According to r2SCAN meta-GGA, Zr2AlSi (space group P21/m) (ISPIN = 1) has a formation energy of -0.79 eV/atom.